Computed values

Formula & System & Functional & Remark & Mean energy of the second-lowest majority-spin Ti d level in the conduction band (above the valence band edge) [eV] & Bottom of the second-lowest majority-spin Ti d level in the conduction band (above the valence band edge) [eV] & Top of the second-lowest majority-spin Ti d level in the conduction band (above the valence band edge) [eV] & Filling of the second-lowest majority-spin Ti d level in the conduction band [%] & Share on Ti of the second-lowest majority-spin Ti d level in the conduction band [%] \\
\hline
rhombohedral InGaZnO$_{4}$ (R3m) with Ti substituting for 25% of the Zn (3.1×10²¹ dopants per cm³) & Ga and Zn ordered into separate layers, periodic C$_{1h}$ impurity centers in the neutral charge state, lattice vectors from r2SCAN before doping, SOC off & HSE06 on r2SCAN geometries & not checked against measurements; another form is close in energy, and other methods may prefer it; the valence band edge is ill-defined & 5.80 & 5.65 & 5.88 & 0.0 & 80 \\